{"formula": "Mg2Zn2Se3Te", "sg": "Cm", "case": "neutral Zn monovacancy (VZn) (next to 4 Se), cell size N_atoms = 32", "xc": "DFT-r2SCAN", "average outward displacement of the defect's nearest neighbors [Å]": 0.022, "max. displacement of host atoms [Å]": 0.180}